Computed values

Crystal & Symmetry & Case & Theory & Result \\
\hline
TiVO4 & I-4m2 & +1.2% biaxial strain in the (001) plane & PET-OMat-S (machine-learned potential) & strain energy 2.769 meV atom⁻¹; average of the two in-plane principal stresses (tension taken as positive) 3.119 GPa \\
SiC & P-6m2 & - & GGA-PBEsol & near-Fermi-level density of states (DOS, window half-width ≈ 0.2 eV) 0.284 states/eV per atom; mean Fermi velocity ⟨vF⟩ 10.82 10⁵ m/s; energy relative to the R3m phase 1235 meV atom⁻¹ \\